Simulation summary

Crystal	Symmetry	System	Theory	Remark	avg. 1NN radial relaxation around the defect (+ outward, − inward) [Å]	Maximum displacement of a host atom from its unrelaxed position [Å]
Ag1 Ba1 Mg1	I4/mmm	neutral magnesium vacancy ($\mathrm{V_{Mg}}$), 30-atom supercell	r2SCAN	-	0.067	0.190
Mo2SSe3	P3m1	neutral Se-on-S antisite, 24-atom cell	r2SCAN+D3(BJ)	-	0.028	0.029
Ga7 P6 Sb1	R3m	neutral gallium vacancy ($\mathrm{V_{Ga}}$) (site 4 of 7), 42-atom supercell	r2SCAN	-	-0.094	0.115
double perovskite MgLa$_2$GeO$_6$	-	neutral magnesium-on-lanthanum antisite defect ($\mathrm{Mg_{La}}$), 30-atom supercell	r2SCAN	-	-0.329	0.334
Au5 Cr1	Cmmm	neutral chromium vacancy ($\mathrm{V_{Cr}}$), 24-atom supercell	PBEsol	-	-0.018	0.040
TiTaNi2Si2	Amm2	neutral Si vacancy (10-fold site), 24-atom cell	r2SCAN	-	-0.051	0.338
Hf1 N4 Nb2 V1	P3m1	neutral nitrogen vacancy ($\mathrm{Vac_{N}}$) (next to 3 Hf, 1 N and 3 V), 32-atom supercell	r2SCAN	-	-0.005	0.123
Cu1 Pd3 Y4	Pmm2	neutral palladium-on-copper antisite defect ($\mathrm{Pd_{Cu}}$), 32-atom supercell	r2SCAN	-	0.013	0.074
HfTa3Si2	Fmm2	neutral Hf vacancy, 36-atom cell	r2SCAN	-	-0.030	0.202
RbC3O3	C2/m	neutral Rb vacancy, 28-atom cell	HSE06	-	0.137	0.582
MgLa2Ni3Sb4	P-4m2	neutral Mg-on-Sb antisite (site 3 of 3), 30-atom cell	r2SCAN	-	-0.080	0.204
Ca2 Pt3 Rh1	R$\bar{3}$m	neutral rhodium vacancy ($\mathrm{V_{Rh}}$), 24-atom supercell	r2SCAN	-	0.023	0.055
MnFe2Co8Ni	Cmm2	neutral Co vacancy (next to 11 Co and 1 Ni), 36-atom cell	r2SCAN	doubtful: the cells may differ in a second way, such as a distortion that only some of them made, so their differences needn't come from the stated change	-0.042	0.233
Al2 As3 In3 P2	Imm2	neutral arsenic-on-aluminum antisite defect ($\mathrm{As_{Al}}$) (next to 4 As), 30-atom supercell	r2SCAN	-	0.140	0.153
Ba2 N3 Nb1	C2/c	neutral niobium vacancy ($\mathrm{V_{Nb}}$), 24-atom supercell	r2SCAN	-	0.384	0.632
Cl5 Cs1 Pb2	Immm	neutral cesium vacancy ($\mathrm{V_{Cs}}$), 32-atom supercell	r2SCAN	-	0.103	0.127